Relaxed structures from a DFT study of interstitial C near the interface of Al2O3 on 4H-SiC(0001)

They can include metastable forms and reference structures, such as a clean host or a free molecule. Learned potentials proposed many of the starting structures, and made any amorphous part.

A periodic cell (Al50C76H4O81Si75, charge +1, net moment 1 μB), relaxed in r2SCAN:
286
Lattice="11.0974 0 0 -0.4268 11.0892 0 0.2194 0.2714 24.2736" pbc="T T T"
C 8.154 0.791 0.132
C 10.306 3.069 0.226
C 7.295 3.746 0.229
C 4.259 4.433 0.178
C 6.466 6.651 0.228
C 0.417 8.2 0.2
C 5.567 9.626 0.176
C 0.033 0.093 0.287
C 5.157 1.513 0.315
C 3.407 7.513 0.268
C 8.661 8.904 0.252
C 2.56 10.477 0.267
C 2.187 2.331 0.374
C 1.269 5.223 0.363
C 9.441 5.97 0.426
Si 6.466 0.257 0.811
Si 8.587 2.513 0.798
Si 5.592 3.264 0.847
Si 4.725 6.181 0.767
Si 6.873 8.393 0.79
Si 0.44 1.836 0.899
Si 7.713 5.444 0.911
Si 1.687 7.006 0.863
Si 3.908 9.203 0.897
Si 0.856 9.884 0.879
Si 8.978 10.671 0.857
Si 3.475 1.066 0.978
Si 2.624 4.046 1.006
Si 9.898 7.688 0.984
Si 10.684 4.727 1.052
C 6.452 0.291 2.728
C 8.584 2.515 2.729
C 4.718 6.221 2.704
C 6.891 8.434 2.712
C 3.456 1.052 2.822
C 0.475 1.798 2.786
C 5.585 3.264 2.752
C 2.6 4.019 2.848
C 7.717 5.467 2.793
C 1.734 6.959 2.77
C 9.866 7.7 2.838
C 3.873 9.2 2.771
C 0.896 9.92 2.768
C 9.008 10.662 2.754
C 10.702 4.734 2.882
Si 1.742 0.551 3.42
Si 9.854 1.296 3.399
Si 6.878 2.022 3.37
Si 3.9 2.781 3.438
Si 8.982 4.227 3.437
Si 6.005 4.989 3.392
Si 3.034 5.753 3.419
Si 8.147 7.198 3.41
Si 5.173 7.941 3.36
Si 2.173 8.684 3.409
Si 10.284 9.432 3.419
Si 7.302 10.155 3.38
Si 4.33 10.904 3.414
Si 0.896 3.505 3.467
Si 0.045 6.47 3.461
C 1.749 0.548 5.306
C 9.859 1.295 5.296
C 6.872 2.025 5.276
C 3.891 2.771 5.317
C 0.902 3.504 5.338
C 8.996 4.239 5.32
C 6.009 4.991 5.287
C 3.034 5.736 5.31
C 0.047 6.465 5.335
C 8.149 7.205 5.3
C 5.167 7.943 5.269
C 2.178 8.681 5.3
C 10.29 9.432 5.304
C 7.301 10.156 5.278
C 4.316 10.9 5.298
Si 6.45 0.3 5.917
Si 3.459 1.042 5.93
Si 0.47 1.777 5.942
Si 8.569 2.517 5.932
Si 5.602 3.265 5.924
Si 2.61 4.007 5.944
Si 7.718 5.482 5.928
Si 4.741 6.225 5.929
Si 1.754 6.96 5.949
Si 9.857 7.705 5.933
Si 6.869 8.437 5.922
Si 3.889 9.173 5.925
Si 0.899 9.912 5.936
Si 9.003 10.659 5.923
Si 10.709 4.737 5.951
C 6.445 0.293 7.799
C 3.463 1.04 7.809
C 0.48 1.771 7.822
C 8.57 2.515 7.817
C 5.609 3.266 7.807
C 2.615 3.999 7.825
C 10.716 4.731 7.829
C 7.733 5.483 7.807
C 4.747 6.22 7.815
C 1.758 6.947 7.829
C 9.864 7.704 7.807
C 6.87 8.432 7.808
C 3.888 9.171 7.817
C 0.908 9.9 7.817
C 9.007 10.655 7.805
Si 8.14 0.786 8.444
Si 5.175 1.538 8.43
Si 10.281 2.998 8.444
Si 4.325 4.494 8.449
Si 9.437 5.985 8.449
Si 8.575 8.93 8.446
Si 10.722 11.129 8.443
Si 2.191 2.273 8.454
Si 7.308 3.775 8.461
Si 1.329 5.222 8.465
Si 6.456 6.707 8.462
Si 3.463 7.447 8.46
Si 0.473 8.176 8.46
Si 5.595 9.661 8.463
Si 2.609 10.41 8.458
C 8.123 0.776 10.334
C 5.178 1.547 10.298
C 10.272 2.98 10.322
C 4.329 4.484 10.341
C 9.457 5.997 10.316
C 6.466 6.698 10.345
C 8.576 8.933 10.32
C 10.732 11.111 10.325
C 2.202 2.274 10.36
C 7.319 3.792 10.37
C 1.331 5.201 10.365
C 3.458 7.437 10.354
C 0.486 8.16 10.353
C 5.59 9.652 10.364
C 2.613 10.417 10.36
Si 0.48 1.756 10.91
Si 8.553 2.497 10.903
Si 5.621 3.26 10.937
Si 10.694 4.721 10.944
Si 9.002 10.649 10.92
Si 6.413 0.292 10.981
Si 3.493 1.057 10.966
Si 2.627 3.996 10.957
Si 7.789 5.531 11.037
Si 4.766 6.213 10.957
Si 1.755 6.912 10.974
Si 9.861 7.715 10.969
Si 6.879 8.417 11.003
Si 3.885 9.156 10.96
Si 0.913 9.877 10.967
H 0.52 1.705 12.383
H 4.734 6.188 12.448
O 10.588 4.663 12.525
O 6.197 0.354 12.61
O 3.638 1.139 12.641
O 8.418 2.443 12.557
O 5.601 3.183 12.605
O 2.772 4.007 12.634
O 1.843 6.862 12.636
O 9.755 7.886 12.618
O 6.916 8.279 12.599
O 3.779 9.241 12.608
O 0.907 9.685 12.615
O 9.081 10.728 12.551
O 8.011 5.684 12.666
Al 4.275 10.814 13.476
Al 4.004 2.884 13.581
Al 9.338 4.114 13.642
Al 8.119 7.421 13.561
Al 2.032 8.469 13.688
Al 10.19 9.404 13.721
Al 9.583 1.026 13.761
Al 6.91 2.341 13.758
Al 2.564 5.43 13.926
O 10.323 2.617 14.097
O 10.518 11.108 14.41
O 7.985 1.009 14.613
O 5.153 1.935 14.648
O 7.737 3.756 14.592
O 8.708 8.896 14.622
O 2.752 10.151 14.579
O 3.934 4.387 14.728
O 2.928 7.086 14.716
O 2.044 1.738 14.837
O 0.491 8.689 14.777
Al 1.157 11.092 14.802
O 1.262 4.585 14.946
Al 0.703 2.858 14.99
O 9.763 5.242 15.014
O 5.197 10.44 15.1
O 7.592 6.808 15.214
Al 7.93 5.135 15.714
Al 6.725 11.13 15.777
Al 0.117 5.5 15.981
Al 3.889 9.594 16.042
Al 8.132 8.331 16.214
Al 4.804 1.37 16.268
Al 4.462 4.419 16.403
Al 2.914 7.155 16.478
O 0.735 10.713 16.54
O 10.947 2.457 16.587
O 1.061 6.833 16.65
Al 0.436 8.545 16.606
O 6.242 4.425 16.743
O 4.591 8.001 16.819
O 2.372 8.869 16.814
O 6.466 1.375 16.913
O 7.326 9.918 16.887
O 3.567 11.089 17.019
O 9.732 8.28 17.095
O 4.142 2.79 17.151
O 8.925 5.091 17.266
O 3.293 5.533 17.27
Al 0.453 1.049 17.421
Al 6.747 2.994 17.718
Al 10.007 3.593 17.747
O 0.327 4.707 17.655
O 7.301 7.398 17.714
Al 2.011 10.443 17.805
O 8.409 2.86 18.239
Al 5.67 7.821 18.221
O 1.96 1.151 18.321
Al 8.65 6.444 18.348
C 9.866 10.888 18.308
O 9.121 0.344 18.444
Al 1.865 5.223 18.377
Al 3.327 2.204 18.604
O 0.634 8.931 18.551
Al 7.161 10.369 18.731
Al 9.929 8.919 18.905
O 5.565 9.526 18.91
O 10.585 2.558 19.212
O 2.356 3.601 19.192
O 2.69 10.013 19.347
O 6.04 3.5 19.384
O 9.845 7.164 19.428
O 4.536 1.218 19.513
O 5.367 6.493 19.527
Al 8.892 1.758 19.565
O 8.173 9.222 19.622
O 7.172 0.921 19.721
O 1.705 6.443 19.688
Al 4.308 10.505 19.672
O 8.124 5.48 19.763
Al 1.81 8.403 19.806
Al 6.452 5.136 19.951
Al 0.98 2.855 20.073
Al 5.865 2.062 20.486
O 3.403 8.148 20.594
Al 9.418 6.258 20.933
O 1.478 1.386 21.018
O 10.204 9.752 20.97
Al 4.429 6.9 21.058
O 9.564 1.219 21.215
O 0.65 4.181 21.173
Al 1.494 5.815 21.413
Al 8.515 9.183 21.39
O 4.496 10.349 21.448
Al 11.115 0.31 21.497
O 1.365 9.053 21.501
O 4.394 2.565 21.636
O 3.413 5.484 21.61
O 11.009 6.831 21.749
O 8.292 7.388 21.728
O 7.192 2.394 21.828
O 6.434 5.174 21.797
O 5.721 7.897 21.87
O 9.24 4.678 22.026
Al 3.018 9.333 22.018
O 7.273 10.364 21.976
Al 2.944 1.451 22.112
Al 8.209 0.957 22.399
Al 7.637 3.99 22.542
Al -0.013 8.521 22.508
Al 5.746 9.615 22.476
Al 3.914 4.076 22.619
Al 6.879 6.805 22.572
Al 10.837 4.189 22.73
O 2.713 10.965 23.028
O 0.371 0.428 23.149
O 3.502 8.051 23.125
O 9.363 9.158 23.12
O 2.564 2.824 23.18
O 1.223 5.243 23.218
H 5.349 1.777 23.496
H 9.711 6.288 23.612

A periodic cell (Al50C76H4O81Si75, net moment 2 μB), relaxed in r2SCAN:
286
Lattice="11.0974 0 0 -0.4268 11.0892 0 0.2194 0.2714 24.2736" pbc="T T T"
C 8.178 0.795 0.101
C 4.278 4.473 0.149
C 0.093 0.021 0.174
C 10.315 3.102 0.188
C 7.296 3.751 0.209
C 6.477 6.686 0.181
C 0.444 8.219 0.175
C 5.579 9.645 0.225
C 5.165 1.533 0.322
C 2.236 2.353 0.328
C 3.444 7.582 0.263
C 8.687 8.912 0.252
C 1.293 5.253 0.368
C 9.452 5.989 0.415
C 2.581 10.52 0.402
Si 4.735 6.219 0.737
Si 6.473 0.279 0.806
Si 0.457 1.861 0.786
Si 8.596 2.535 0.772
Si 5.591 3.291 0.833
Si 1.715 7.033 0.828
Si 6.863 8.419 0.812
Si 7.718 5.464 0.875
Si 0.879 9.873 0.935
Si 8.964 10.699 0.857
Si 3.49 1.113 1.025
Si 2.64 4.075 0.978
Si 10.703 4.753 1.036
Si 9.924 7.699 0.983
Si 3.921 9.241 0.962
C 6.466 0.317 2.731
C 0.488 1.793 2.713
C 8.596 2.533 2.711
C 5.594 3.288 2.747
C 4.731 6.248 2.693
C 6.904 8.447 2.725
C 9.024 10.675 2.739
C 2.617 4.037 2.832
C 7.725 5.487 2.771
C 1.759 6.986 2.753
C 9.885 7.713 2.837
C 3.891 9.227 2.821
C 0.904 9.926 2.804
C 3.475 1.087 2.861
C 10.715 4.749 2.868
Si 1.754 0.57 3.415
Si 9.868 1.319 3.375
Si 6.887 2.048 3.363
Si 3.91 2.813 3.447
Si 0.909 3.514 3.43
Si 8.991 4.248 3.418
Si 6.012 5.014 3.379
Si 3.046 5.772 3.404
Si 0.068 6.486 3.45
Si 8.16 7.21 3.406
Si 5.181 7.96 3.375
Si 2.189 8.698 3.429
Si 10.294 9.443 3.428
Si 7.305 10.176 3.379
Si 4.343 10.934 3.436
C 1.755 0.568 5.306
C 9.87 1.313 5.281
C 6.88 2.046 5.275
C 3.902 2.797 5.327
C 0.91 3.514 5.316
C 9.004 4.258 5.309
C 6.018 5.012 5.284
C 3.043 5.756 5.304
C 0.062 6.482 5.329
C 8.16 7.22 5.3
C 5.178 7.959 5.283
C 2.187 8.697 5.318
C 10.293 9.448 5.311
C 7.31 10.175 5.28
C 4.327 10.923 5.318
Si 6.46 0.322 5.922
Si 3.467 1.065 5.933
Si 0.478 1.794 5.935
Si 8.579 2.536 5.924
Si 5.612 3.287 5.925
Si 2.618 4.026 5.938
Si 10.72 4.751 5.936
Si 7.727 5.497 5.926
Si 4.75 6.241 5.931
Si 9.867 7.718 5.932
Si 6.88 8.452 5.925
Si 3.9 9.192 5.934
Si 0.907 9.93 5.937
Si 9.012 10.678 5.922
Si 1.765 6.975 5.952
C 6.45 0.314 7.808
C 3.465 1.061 7.815
C 0.481 1.792 7.819
C 8.575 2.535 7.816
C 5.614 3.287 7.814
C 2.616 4.02 7.825
C 10.721 4.75 7.822
C 7.737 5.501 7.81
C 4.75 6.239 7.822
C 1.763 6.965 7.836
C 9.868 7.721 7.809
C 6.874 8.453 7.814
C 3.894 9.191 7.829
C 0.911 9.921 7.821
C 9.01 10.677 7.807
Si 8.144 0.806 8.446
Si 5.179 1.557 8.434
Si 10.286 3.018 8.44
Si 9.442 6 8.45
Si 8.581 8.947 8.446
Si 10.725 11.149 8.442
Si 2.192 2.293 8.452
Si 7.313 3.792 8.465
Si 4.328 4.511 8.451
Si 1.331 5.239 8.467
Si 6.461 6.725 8.465
Si 3.469 7.467 8.468
Si 0.477 8.194 8.46
Si 5.6 9.68 8.473
Si 2.613 10.428 8.46
C 8.121 0.796 10.341
C 5.175 1.566 10.306
C 10.272 3.002 10.32
C 4.327 4.503 10.35
C 9.457 6.014 10.323
C 8.576 8.952 10.324
C 10.729 11.133 10.327
C 2.197 2.296 10.361
C 7.319 3.809 10.386
C 1.328 5.221 10.374
C 6.466 6.72 10.352
C 3.458 7.462 10.368
C 0.484 8.18 10.354
C 5.588 9.674 10.384
C 2.61 10.437 10.363
Si 0.475 1.779 10.912
Si 8.557 2.516 10.905
Si 5.616 3.278 10.945
Si 8.999 10.669 10.918
Si 6.407 0.316 10.993
Si 3.484 1.077 10.963
Si 2.623 4.017 10.96
Si 10.688 4.74 10.954
Si 7.786 5.556 11.046
Si 4.765 6.235 10.962
Si 1.752 6.936 10.977
Si 9.859 7.736 10.971
Si 6.877 8.438 11.013
Si 3.879 9.186 10.979
Si 0.909 9.899 10.965
H 0.502 1.735 12.387
O 10.572 4.669 12.537
H 4.735 6.205 12.454
O 6.189 0.395 12.631
O 3.614 1.159 12.638
O 8.439 2.44 12.565
O 5.591 3.186 12.621
O 2.768 4.023 12.641
O 1.833 6.889 12.64
O 9.753 7.906 12.624
O 6.919 8.304 12.612
O 3.756 9.289 12.634
O 0.898 9.707 12.612
O 9.072 10.74 12.554
O 7.997 5.718 12.676
Al 4.254 10.873 13.522
Al 3.984 2.884 13.585
Al 8.111 7.431 13.579
Al 6.898 2.332 13.739
Al 9.348 4.108 13.674
Al 2.03 8.498 13.683
Al 10.163 9.439 13.703
Al 9.561 1.052 13.766
Al 2.55 5.424 13.946
O 10.321 2.626 14.153
O 10.473 11.125 14.427
O 7.955 1.025 14.611
O 7.72 3.76 14.578
O 8.713 8.894 14.637
O 2.725 10.147 14.642
O 5.068 1.877 14.652
O 2.877 7.091 14.737
O 3.915 4.372 14.751
O 0.492 8.785 14.785
O 2.027 1.679 14.882
Al 1.091 11.047 14.869
O 1.253 4.561 14.959
Al 0.704 2.811 15.07
O 9.742 5.238 15.056
O 5.164 10.44 15.156
O 7.601 6.822 15.251
Al 7.894 5.127 15.723
Al 6.687 11.178 15.794
Al 0.122 5.507 15.97
Al 3.845 9.594 16.088
Al 8.148 8.386 16.249
Al 4.704 1.357 16.302
Al 4.423 4.373 16.44
Al 2.857 7.158 16.5
O 0.982 6.899 16.614
Al 0.372 8.615 16.605
O 0.587 10.67 16.624
O 10.973 2.407 16.652
O 6.214 4.353 16.731
O 4.552 7.987 16.767
O 6.375 1.361 16.89
O 2.338 8.881 16.946
O 7.421 10.035 16.898
O 3.477 11.064 17.106
O 4.021 2.761 17.186
O 9.722 8.458 17.167
O 8.823 5.04 17.311
O 3.236 5.523 17.271
Al 0.24 0.953 17.551
O 0.302 4.724 17.62
Al 6.857 2.919 17.661
Al 9.992 3.576 17.744
O 7.276 7.472 17.737
Al 1.884 10.464 17.872
O 8.528 2.559 18.006
Al 5.571 7.784 18.214
O 1.841 1.117 18.377
Al 1.845 5.153 18.394
Al 8.58 6.433 18.369
O 0.613 9.027 18.629
O 9.714 11.261 18.574
Al 3.27 2.128 18.672
Al 7.165 10.326 18.682
O 5.586 9.528 18.835
Al 9.93 8.963 19.015
O 2.316 3.576 19.228
O 10.524 2.731 19.292
O 6.179 3.395 19.314
Al 9.161 1.457 19.417
O 5.412 6.336 19.407
O 9.801 7.162 19.411
O 4.634 1.104 19.459
O 7.4 0.809 19.56
O 1.651 6.42 19.646
O 8.249 9.331 19.624
O 2.461 10.258 19.628
Al 1.834 8.23 19.704
O 3.625 8.151 19.713
Al 4.28 10.336 19.705
O 8.12 5.438 19.768
Al 6.468 5.023 19.938
Al 0.875 3.058 20.178
Al 5.919 1.999 20.42
C 1.814 10.95 20.746
Al 4.36 6.949 20.753
Al 9.366 6.228 20.93
O 10.292 9.493 21.027
O 0.551 4.468 21.114
O 9.624 0.958 21.183
Al -0.188 11.301 21.313
O 1.162 1.87 21.403
Al 8.483 9.155 21.42
O 4.412 2.657 21.474
Al 1.44 6.017 21.465
O 1.655 8.384 21.525
O 4.421 10.198 21.452
O 3.391 5.642 21.567
O 8.19 7.366 21.67
O 5.609 7.772 21.744
O 7.198 2.267 21.789
O 6.405 5.054 21.773
O 10.854 6.807 21.816
Al 2.905 1.453 21.964
O 9.182 4.65 22.033
O 7.158 10.244 21.997
Al 2.816 9.64 22.175
Al 8.237 0.831 22.33
Al 7.624 3.888 22.519
Al 3.958 4.146 22.534
Al 6.786 6.728 22.502
Al -0.029 8.491 22.461
Al 5.584 9.44 22.551
Al 10.824 4.28 22.699
O 9.285 9.08 23.149
O -0.091 11.063 23.103
O 2.758 2.825 23.177
O 1.256 5.281 23.213
O 3.711 8.443 23.175
O 2.698 11.09 23.224
H 5.31 1.791 23.503
H 9.722 6.323 23.602

A periodic cell (Al50C76H4O81Si75, charge -2), relaxed in r2SCAN:
286
Lattice="11.0974 0 0 -0.4268 11.0892 0 0.2194 0.2714 24.2736" pbc="T T T"
C 8.183 0.787 0.099
C 4.29 4.477 0.149
C 0.077 0.04 0.2
C 10.338 3.096 0.191
C 7.314 3.744 0.221
C 6.478 6.676 0.184
C 0.447 8.236 0.185
C 5.588 9.637 0.237
C 5.18 1.534 0.33
C 2.259 2.362 0.333
C 3.447 7.592 0.267
C 8.655 8.902 0.272
C 1.3 5.259 0.357
C 9.46 5.989 0.42
C 2.606 10.524 0.423
Si 4.738 6.223 0.726
Si 6.49 0.273 0.793
Si 0.487 1.831 0.759
Si 8.62 2.519 0.759
Si 5.603 3.291 0.827
Si 1.715 7.045 0.815
Si 6.881 8.413 0.802
Si 9.012 10.681 0.817
Si 7.728 5.462 0.868
Si 0.889 9.912 0.916
Si 3.505 1.115 1.026
Si 2.651 4.078 0.968
Si 10.711 4.748 1.02
Si 9.918 7.709 0.971
Si 3.928 9.251 0.96
C 6.475 0.316 2.733
C 0.502 1.794 2.714
C 8.609 2.529 2.712
C 4.736 6.25 2.696
C 6.906 8.442 2.732
C 9.029 10.67 2.739
C 5.604 3.29 2.751
C 2.625 4.042 2.831
C 7.733 5.486 2.774
C 1.765 6.989 2.752
C 9.891 7.715 2.838
C 3.9 9.227 2.832
C 0.913 9.931 2.805
C 3.486 1.093 2.87
C 10.725 4.75 2.864
Si 1.763 0.573 3.41
Si 9.881 1.308 3.359
Si 6.898 2.045 3.353
Si 3.918 2.816 3.442
Si 0.916 3.51 3.418
Si 9.001 4.246 3.407
Si 6.019 5.016 3.372
Si 3.05 5.776 3.396
Si 0.073 6.488 3.438
Si 8.166 7.213 3.398
Si 5.188 7.963 3.371
Si 2.194 8.704 3.42
Si 10.301 9.449 3.416
Si 7.32 10.174 3.367
Si 4.352 10.936 3.431
C 1.761 0.57 5.309
C 9.877 1.312 5.281
C 6.886 2.047 5.276
C 3.907 2.801 5.33
C 0.915 3.515 5.315
C 9.01 4.259 5.307
C 6.023 5.014 5.286
C 3.047 5.758 5.305
C 0.066 6.483 5.328
C 8.165 7.221 5.302
C 5.182 7.959 5.288
C 2.191 8.698 5.319
C 10.298 9.449 5.311
C 7.314 10.176 5.281
C 4.333 10.925 5.322
Si 6.466 0.321 5.916
Si 3.472 1.067 5.928
Si 0.482 1.795 5.929
Si 8.586 2.535 5.916
Si 5.618 3.289 5.92
Si 2.621 4.028 5.932
Si 10.725 4.752 5.929
Si 7.732 5.498 5.919
Si 4.753 6.243 5.927
Si 1.769 6.977 5.946
Si 9.872 7.719 5.925
Si 6.884 8.454 5.919
Si 3.904 9.193 5.929
Si 0.91 9.932 5.932
Si 9.016 10.678 5.914
C 6.453 0.315 7.807
C 3.467 1.063 7.816
C 0.483 1.793 7.82
C 8.577 2.536 7.815
C 5.616 3.288 7.814
C 2.617 4.022 7.826
C 10.722 4.751 7.822
C 7.739 5.502 7.811
C 4.751 6.24 7.824
C 1.764 6.967 7.837
C 9.87 7.722 7.808
C 6.877 8.454 7.815
C 3.896 9.192 7.829
C 0.912 9.923 7.821
C 9.012 10.677 7.807
Si 8.146 0.806 8.443
Si 5.181 1.558 8.431
Si 2.193 2.294 8.449
Si 10.287 3.019 8.437
Si 4.33 4.512 8.45
Si 9.443 6.002 8.447
Si 8.583 8.949 8.444
Si 10.727 11.15 8.441
Si 7.314 3.793 8.463
Si 1.331 5.241 8.465
Si 6.463 6.726 8.461
Si 3.47 7.468 8.466
Si 0.477 8.195 8.457
Si 5.603 9.682 8.469
Si 2.614 10.429 8.457
C 8.121 0.797 10.339
C 5.174 1.567 10.305
C 10.27 3.003 10.32
C 9.455 6.017 10.323
C 6.465 6.721 10.35
C 8.575 8.953 10.325
C 10.728 11.134 10.33
C 2.196 2.298 10.36
C 7.316 3.81 10.388
C 4.326 4.504 10.351
C 1.325 5.222 10.375
C 3.457 7.464 10.369
C 0.481 8.181 10.353
C 5.59 9.676 10.381
C 2.61 10.437 10.361
Si 0.474 1.78 10.912
Si 8.555 2.515 10.906
Si 8.996 10.67 10.922
Si 6.406 0.318 10.993
Si 3.483 1.076 10.961
Si 5.612 3.278 10.951
Si 2.62 4.019 10.961
Si 10.684 4.741 10.954
Si 7.783 5.558 11.046
Si 4.763 6.237 10.961
Si 1.749 6.94 10.979
Si 9.857 7.738 10.977
Si 6.877 8.439 11.012
Si 3.881 9.189 10.98
Si 0.909 9.898 10.968
H 0.5 1.742 12.386
O 10.558 4.667 12.535
H 4.736 6.208 12.452
O 6.186 0.403 12.629
O 3.609 1.157 12.633
O 8.431 2.434 12.564
O 5.579 3.182 12.626
O 2.76 4.024 12.642
O 1.819 6.895 12.638
O 9.745 7.909 12.63
O 6.916 8.303 12.61
O 3.771 9.294 12.628
O 0.899 9.701 12.61
O 9.057 10.74 12.556
O 7.988 5.722 12.675
Al 4.253 10.871 13.532
Al 3.959 2.87 13.596
Al 8.094 7.43 13.598
Al 6.888 2.327 13.742
Al 9.337 4.114 13.683
Al 2.007 8.497 13.7
Al 10.145 9.432 13.729
Al 9.55 1.051 13.773
Al 2.54 5.417 13.963
O 10.31 2.627 14.152
O 10.466 11.125 14.422
O 7.942 1.022 14.612
O 7.708 3.761 14.57
O 2.715 10.144 14.628
O 5.047 1.859 14.653
O 2.864 7.084 14.732
O 8.694 8.881 14.654
O 3.903 4.36 14.758
O 0.474 8.79 14.794
O 2.017 1.688 14.856
Al 1.085 11.048 14.885
O 1.234 4.563 14.953
Al 0.691 2.813 15.079
O 9.726 5.246 15.05
O 5.17 10.416 15.137
O 7.57 6.814 15.255
Al 7.861 5.122 15.739
Al 6.671 11.174 15.802
Al 0.102 5.515 15.974
Al 3.847 9.593 16.092
Al 4.685 1.381 16.323
Al 8.112 8.379 16.287
Al 4.411 4.376 16.456
Al 2.849 7.166 16.503
O 0.972 6.904 16.593
Al 0.355 8.619 16.639
O 0.583 10.678 16.624
O 10.972 2.41 16.652
O 6.207 4.335 16.716
O 4.543 7.987 16.747
O 6.363 1.369 16.879
O 2.33 8.887 16.927
O 7.415 10.042 16.899
O 3.467 11.076 17.071
O 3.999 2.774 17.204
O 9.698 8.445 17.178
O 8.804 5.059 17.309
O 3.221 5.522 17.259
Al 0.24 0.961 17.567
O 0.29 4.727 17.605
Al 6.857 2.91 17.675
Al 9.981 3.588 17.756
O 7.212 7.482 17.767
Al 1.887 10.471 17.888
O 8.531 2.558 17.986
Al 5.444 7.801 18.299
O 1.846 1.118 18.36
Al 1.828 5.158 18.399
Al 8.536 6.444 18.393
O 0.612 9.014 18.608
O 9.696 11.275 18.554
Al 3.244 2.139 18.711
Al 7.163 10.319 18.693
O 5.555 9.586 18.818
Al 9.944 8.94 19.069
O 2.286 3.583 19.234
O 10.516 2.746 19.297
O 6.202 3.39 19.314
O 4.646 1.153 19.436
Al 9.162 1.45 19.427
O 5.46 6.272 19.433
O 9.789 7.145 19.414
O 7.403 0.814 19.548
O 3.719 7.991 19.52
O 1.637 6.442 19.589
O 8.244 9.324 19.63
O 2.51 10.178 19.579
Al 1.924 8.25 19.654
Al 4.286 10.44 19.71
O 8.165 5.381 19.773
Al 6.513 4.994 19.974
Al 0.844 3.113 20.215
Al 5.906 2.033 20.451
Al 4.362 6.891 20.736
Al 9.385 6.208 20.948
C 1.826 10.89 20.876
O 10.291 9.47 21.001
O 0.528 4.581 21.066
O 9.618 0.941 21.176
Al 0.281 0.241 21.343
Al 8.476 9.127 21.437
O 4.437 10.157 21.42
O 1.053 1.997 21.514
O 4.438 2.699 21.458
Al 1.417 6.164 21.457
O 1.772 8.164 21.49
O 3.399 5.619 21.554
O 8.149 7.33 21.624
O 7.209 2.258 21.794
O 6.438 5.027 21.795
O 5.568 7.732 21.762
O 10.809 6.862 21.854
Al 2.83 1.439 21.956
O 7.146 10.222 22.003
O 9.215 4.618 22.051
Al 2.755 9.673 22.141
Al 8.241 0.804 22.33
Al 7.658 3.869 22.536
Al 3.958 4.146 22.523
Al 6.775 6.712 22.503
Al -0.067 8.556 22.486
Al 5.544 9.416 22.565
Al 10.884 4.229 22.672
O 9.264 9.018 23.137
O -0.039 11.005 23.08
O 2.795 2.824 23.179
O 1.267 5.291 23.197
O 3.718 8.514 23.203
O 2.791 11.121 23.251
H 5.308 1.791 23.512
H 9.741 6.316 23.607
